| formula | space group | system | functional | calculated band gap [eV] |
|---|---|---|---|---|
| Mg2Al2FeS6 | C2/m, monoclinic | - | SCAN | 0.00 |
| Y5HfN6 | C2/m, monoclinic | external pressure of 5 GPa | AM05 | 0.00 |